Simulation summary

1. monoclinic Sn₂Pt₂S₇Se (No. 8), atomically thin sheet, 1 layer: DFT-PBEsol (remark: doubtful: it includes the strain energy of another functional's geometry) formation enthalpy -0.4 eV/atom
2. trigonal InAuSb₂(11-20) (No. 156), 4.3 Å film: DFT-PBE WF 4.7 eV